| formula | case | functional | remark | result |
|---|---|---|---|---|
| reaction Ir(hfac)(CO)2* → Ir(hfac)(CO)* + CO* on Ir(111) precovered with 5.6 NH per nm² | 1.61 nm² cell, hfac: hexafluoroacetylacetonate | RPBE//rev-vdW-DF2 | the layer has a lower arrangement that the search missed; the barrier may be too high, as the path starts above the reactants' lowest state; counts from the reactant's rearranged layer; the top may be too high, as its layer is in a higher form than the reactant's; the search may have missed a lower arrangement of the layer | transition-state energy referenced to the vapor-phase reactant 0.31 eV; transition-state energy relative to that on the clean surface, both referenced to the gas phase 0.16 eV |
| Cu(dmap)2(ads) → Cu(CH₃N(CH₃)CH₂C(CH₃)O)(dmap)(ads) + H(ads) on θ-CuAl₂(001) with Al termination and 2.7 C₂H₅/nm² preadsorbed | 1.83 nm² cell, dmap: 1-dimethylamino-2-propoxide | r2SCAN+rVV10//rev-vdW-DF2 | the same calculation in rev-vdW-DF2 missed its lab check on clean surfaces' barriers; further bonds break past the saddle | transition-state energy referenced to the vapor-phase reactant -3.17 eV |
| reaction Ru(cymene)(chd)* → Ru(cyclo[CH2CHCHCHCHCH])(cymene)* + H* on Ru(0001) precovered with 5.0 O per nm² | 1.59 nm² cell, chd: 1,3-cyclohexadiene, cymene: p-cymene | rev-vdW-DF2 | this method missed its lab check on clean surfaces' barriers; any barrier to entering the layer is left out | transition-state energy referenced to the vapor-phase reactant -0.63 eV |
| elementary step Mo(N(CH₃)₂)4* → Mo(CH₃NCH₂)(N(CH₃)₂)3* + H* on a CO-precovered (6.6 nm⁻²) Mo(321) slab | surface cell area 1.67 nm² | optB88-vdW//rev-vdW-DF2 | the same calculation in rev-vdW-DF2 missed its lab check on clean surfaces' barriers | transition-state energy referenced to the vapor-phase reactant -2.49 eV; transition-state energy relative to that on the clean surface, both referenced to the gas phase 1.25 eV |
| reaction Rh(C2H4)2(Cp)* → Rh(cyclo[CCHCHCHCH])(C2H4)2* + H* on Rh(211) precovered with 11.2 H per nm² | surface cell area 1.78 nm² | optB88-vdW//rev-vdW-DF2 | the same calculation in rev-vdW-DF2 missed its lab check on clean surfaces' barriers | transition-state energy referenced to the vapor-phase reactant -1.29 eV |
| splitting of surface-bound SiHCl₃ into adsorbed SiCl₃ and one hydrogen adatom on the silicon-terminated (110) face of Mo₃Si precovered with 8.9 carbon atoms per square nanometer | surface cell area 1.35 nm² | RPBE//rev-vdW-DF2 | the surface itself rearranges; may include a further rebuilding of the surface; any barrier to entering the layer is left out | transition-state energy referenced to the vapor-phase reactant 0.97 eV |
| Si₃H₈* splitting into SiH₃SiH₂* and SiH₃* on the (112) facet of tetragonal MoSi₂, Si-terminated, with 5.6 I per nm² preadsorbed | surface cell area 1.24 nm² | RPBE//rev-vdW-DF2 | the barrier may be far too high, as the path may not begin at the reactant's lowest pose; the surface itself rearranges; the layer rearranges into a higher form than its reference, and a lower one may exist; the search may have missed a lower arrangement of the layer; only an estimate, as no saddle converged | transition-state energy referenced to the vapor-phase reactant 4.31 eV; transition-state energy relative to that on the clean surface, both referenced to the gas phase 3.27 eV |
| SiH₃Cl* → SiH₂Cl* + H* over Si-terminated CoSi₂(111) in the presence of 6.3 CH₂CHCH₂ per nm² | surface cell area 1.12 nm² | RPBE//rev-vdW-DF2 | the barrier may be too high, as the path starts above the reactants' lowest state; the surface itself rearranges; the layer rearranges into a higher form than its reference, and a lower one may exist; the search may have missed a lower arrangement of the layer; a lower path may have been missed; DFT didn't follow the whole path | transition-state energy referenced to the vapor-phase reactant 2.91 eV |
| splitting of SiH₃N(CH₃)₂* into N(CH₃)₂* and SiH₃* on the silicon-terminated (10-12) face of NbSi₂ already carrying 6.5 adsorbed bromine atoms per square nanometer | surface cell area 1.53 nm² | RPBE//rev-vdW-DF2 | the surface itself rearranges | transition-state energy referenced to the vapor-phase reactant 3.08 eV |